| compound | symmetry | method | result |
|---|---|---|---|
| MgZrCoRh | P4mm | r2SCAN | unscreened plasma energy of free electrons 2.50 eV; least unscreened plasma energy over polarisations 1.69 eV; lowest plasmon 13.15 eV; sunlight absorbed by an opaque piece 45 %; daylight through a 10 nm film 27 %; width of hyperbolic range 0.00 eV |
| Li3PaTi2Te6 | C2/m | HSE06 | calculated least direct gap 1.02 eV |